Calculated properties

Crystal  Space group  Theory  Voigt–Reuss–Hill shear modulus [GPa]  Young's modulus (Voigt–Reuss–Hill average) [GPa]  Elastic tensor component C11 [GPa]  Elastic tensor component C12 [GPa]  Elastic tensor component C13 [GPa]  Elastic tensor component C33 [GPa]
Ge1 Si1 Sn2  P3m1  GFN1-xTB (tight binding)  21.30  57.63  94.46  49.35  47.99  108.4